According to GGA-PBEsol, Pb2SbNbO6 (space group Pmm2) (on the lattice of Pb2SbVO6) (remark: doubtful: a control may not isolate what it is meant to, or may not be quite as described) has a mean distance to the nearest neighbour of 2.039 Å.